According to r2SCAN+U, perovskite KNiF3 (Pm-3m) has an energy above hull of 0.0 meV/atom and a density of 3.97 g/cm³. Experimentally, it has a density of 3.99 g/cm³ (perovskite).

According to r²SCAN, Sr6ScAl(BO3)6 (R-3) has an energy above hull of 0.0 meV/atom, a cohesive energy of 6.48 eV/atom and a density of 4.19 g/cm³.

According to r²SCAN, LaLuO$_{3}$ (R-3c) has an energy above hull of 45 meV/atom, a cohesive energy of 7.09 eV/atom and a density of 8.15 g/cm³.

At the r2SCAN+U level, Mn$_{2}$VF$_{6}$ (P4$_{2}$/mnm) shows an energy above hull of 2 meV/atom and a density of 3.91 g/cm³.